Computed values

At the SCAN level, a sheet of C (+1.2% uniaxial strain in its plane, at right angles to a shortest lattice vector) shows an E_vac − E_VBM of 4.28 eV.